First-principles data

According to r²SCAN+U+rVV10, OsCuCl₆ (C2/m) has an average net Bader charge per Cu atom of 1.00 e, an average net Bader charge per Os atom of 1.50 e and an average net Bader charge per Cl atom of -0.42 e.

At the r²SCAN+rVV10 level, PaMg₂Cs₃S₆ (C2/m) shows a minimum Pa–S interatomic distance of 2.66 Å, a minimum Mg–S interatomic distance of 2.67 Å and a minimum Cs–S interatomic distance of 3.42 Å.